First-principles data

AlB2 in P6/mmm, (10-11) surface, 14.2 Å film by r2SCAN+D3(BJ)-ATM -> surface energy γ 1.74 J/m^2
cubic GaMo<sub>4</sub>S<sub>8</sub> in F-43m, W-for-Mo substitution (W<sub>Mo</sub>), W doping level: 6.25% by HLE17 -> density of electronic states g(E) within roughly 0.4 eV on either side of the Fermi level 0.435 states/eV per atom, near-E<sub>F</sub> spin polarization -31.49 %, largest on-site spin moment 0.330 μB
hexagonal Ga<sub>2</sub>CuTi<sub>6</sub> in P-62m, Hf-for-Ti substitution (Hf<sub>Ti</sub>) (12-fold site), 1 out of 18 by PBEsol -> density of electronic states g(E) within roughly 0.4 eV on either side of the Fermi level 1.139 states/eV per atom
rhombohedral GaMo<sub>2</sub>C(11-20) surface in R3m, 9.0-Å-thick slab by PBEsol -> surface energy γ 2.56 J/m^2
monoclinic ordered In<sub>0.25</sub>Al<sub>0.25</sub>Ga<sub>0.5</sub>P<sub>0.75</sub>Sb<sub>0.25</sub> in Pm by PBEsol -> energy relative to the composition-weighted average of InAl<sub>3</sub>P<sub>3</sub>Sb and InGa<sub>3</sub>P<sub>3</sub>Sb in their R3m forms 6.087 meV per atom
tetragonal Cu<sub>2</sub>MnMgS<sub>4</sub>(100) surface in I-42m, 13.3-Å-thick slab by PBEsol -> density of electronic states g(E) within roughly 0.2 eV on either side of the Fermi level 0.283 states/eV per atom, near-E<sub>F</sub> spin polarization 98.09 %, largest on-site spin moment 3.460 μB
Ni2AuSe3 in P-3m1, Pt substituting for Ni (6-fold site), 1 in 12 by PBEsol -> density of electronic states g(E) within roughly 0.4 eV on either side of the Fermi level 0.379 states/eV per atom
Ti4SiC2S in P-6m2 by HSE06 -> density of electronic states g(E) within roughly 0.2 eV on either side of the Fermi level 0.311 states/eV per atom
orthorhombic ordered Pt<sub>2</sub>ZnIn<sub>0.5</sub>Ga<sub>0.5</sub> in Amm2 by PET-OMAD-S (machine-learned potential) -> Voigt–Reuss–Hill shear modulus 50.88 GPa, isotropic Young's modulus in the Voigt–Reuss–Hill (VRH) scheme 139.3 GPa, maximum zone-centre phonon frequency ω<sub>max</sub> of the modelled cell 221.4 cm⁻¹, isotropic Poisson ratio (VRH) 0.369, longitudinal wave speed c<sub>L</sub> in a polycrystal 4.017 km s⁻¹, S-wave velocity of the polycrystalline material 1.830 km s⁻¹
stibnite (Sb<sub>2</sub>S<sub>3</sub>), Re-for-Sb substitution (Re<sub>Sb</sub>) (5-fold site), 1 out of 16 by MACE-MPA-0 (machine-learned potential) (remark: doubtful: it includes the strain energy of another functional's geometry) -> substitution energy E<sub>sub</sub> 1.57 eV
gamma′-Cu3Al, Bi substituting for Al, 1 in 8 by r2SCAN -> unit-cell edge length a 4.227 Å, b-axis lattice constant 5.223 Å, c-axis lattice parameter 4.526 Å, ⟨d<sub>NN</sub>⟩ (dopant site, 12-fold coordination) 2.720 Å, lattice volume change on a per-atom basis 3.680 %
orthorhombic Au<sub>3</sub>Lu in Pmmn by PBEsol -> density of electronic states g(E) within roughly 0.2 eV on either side of the Fermi level 0.336 states/eV per atom
tetragonal CdPb<sub>4</sub>S<sub>5</sub>(001) surface in I4/m, 8.8-Å-thick slab by r2SCAN+rVV10 -> computed lowest direct bandgap 1.559 eV
orthorhombic Rb<sub>2</sub>GeAs<sub>2</sub> in Ibam, neutral interstitial Rb (Rb<sub>i</sub>), 30-atom host supercell by PBEsol -> computed widest gap in the density of states around E<sub>F</sub> 0.736 eV, computed HOMO-LUMO energy gap ΔE<sub>HL</sub> 0.000 eV
EuHBr in P4/nmm, (100) surface, 8.1 Å film by HSE06 -> computed energy band gap 2.39 eV
orthorhombic Sn<sub>2</sub>Cu<sub>3</sub>Pd<sub>3</sub> in Pmm2, neutral Cu on the Pd site (Cu<sub>Pd</sub>) (site 2 of 2), 32-atom cell, chemical potentials of the pure elements by PBEsol -> energy of formation 0.65 eV